Calculated properties

| formula | case | functional | minimum O(molecule)–H(inhibitor) distance [angstrom] | minimum Hf(molecule)–N(inhibitor) distance [angstrom] | precursor Hf height above the top non-hydrogen atom of the undisturbed layer [angstrom] | Q<sub>Bader</sub>(adsorbate) [e] |
|---|---|---|---|---|---|---|
| clean (0001) facet of Ru | tetrakis(tert-butoxo)hafnium adsorbed on a full inhibitor layer of aniline (bound by aniline → C6H6N* + ½ H2; 1.9 per nm²), 1.57 nm² periodic slab model | r²SCAN+rVV10 | 2.19 | 2.41 | 2.4 | -0.08 |